Calculated properties

When Cu2O (Pn-3m) is calculated with GW (G0W0 from PBEsol), the theoretical E<sub>g</sub> (direct) is 1.157 eV. In the lab, it shows a band gap of 2.2 eV (0 K).

We ran HSE06@PBE on 1T-hafnium disulfide ([1-100], [0001] shear strain component = +2.25%) and found that its theoretical E<sub>g</sub> (direct) is 2.780 eV.